First-principles data

Within PET-OMAD-S (machine-learned potential), Pb5STe4 (I4/mmm, No. 139) is found to have a heat of formation of -0.4 eV/atom.
CaHfO6SrTi (Pmm2, No. 25) was studied in SevenNet-l3i5 (machine-learned potential), where its heat of formation equals -3.2 eV/atom.
Within r²SCAN+rVV10, PtW (P4/nmm, No. 129) (remark: doubtful: it includes the strain energy of another functional's geometry) is found to have a heat of formation of -0.2 eV/atom.
Within rev-vdW-DF2, Cr2Se2Te (R3m, No. 160) is found to have a heat of formation of -0.3 eV/atom.
Within PBE+U, CdEuPd (Pnma, No. 62) is found to have a heat of formation of -0.6 eV/atom.
Si2TaZr (Pmm2, No. 25) was studied in MS2 (remark: doubtful: it includes the strain energy of another functional's geometry), where its heat of formation equals -0.3 eV/atom.
Within DFT (PBEsol), HfV (P-6m2) is found to have a heat of formation of 0.4 eV/atom.
CuNiSe2 (P3m1, No. 156) was studied in DFT (PBEsol), where its heat of formation equals -0.2 eV/atom.